First-principles data

HfZr2SnO8 (P-42m)
functional: HSE06
mixing enthalpy with respect to P-43m Zr3SnO8 and P-43m Hf3SnO8: 0.467 meV/atom